Calculated properties

LaTiSbO6 (P312, no. 149) was studied in DFT (r2SCAN), where its strongest Raman line equals 680 cm-1, its strongest Raman line percent of area equals 40, its strongest Raman line efficiency equals 300 ×10⁻⁹ per cm per sr, its total Raman efficiency equals 760 ×10⁻⁹ per cm per sr and its mean electronic permittivity equals 4.24.